Simulation summary

Formula & Space group & Functional & Lowest E_f (antisite pair) [eV] \\
\hline
Sc8OsAg2 & C2/m & r²SCAN & 0.99 \\